First-principles data

According to band alignment (HSE06, as a correction to r2SCAN), the (001) surface of Ca2HfGeO6 [P2_1/c, no. 14] (against: GaAs) (remark: from the mean of two faces 1.8 eV apart; about 1.4 eV less on a face of like energy) has a HSE06 conduction band offset relative to GaAs of 3.78 eV.